Computed values

Within PBEsol+DMFT at 600 K, MnN (No. 216) (double counting: following, bands: pbesol, kelvin: 600) is found to have a minimum of the magnetic-ion character at the VBM and at the CBM (DMFT, 0 if gapless or if the gap is set by a wide band) of 0.00 % and a mean long-time local moment on manganese in dynamical mean-field theory of 3.10 μB. Within r²SCAN+U, FeMgO$_{2}$ (No. 70) is found to have an atomic volume of 9.8 Å3/atom. Ti7CrGa4 (P63/mmc) was studied in r2SCAN meta-GGA, where its modulus of elasticity in shear equals 75 GPa and its E-modulus equals 185 GPa. Within r2SCAN meta-GGA, IrOsTi$_{3}$ (No. 12) is found to have a formation energy per atom of -0.77 eV/atom.